ωB97M(2)//PBE0-D3(BJ) predicts that the gas-phase reaction GeMe3(SiH3) → GeMe3 + SiH3 has a bond strength as the dissociation enthalpy at T = 298 K of 311.6 kJ mol⁻¹.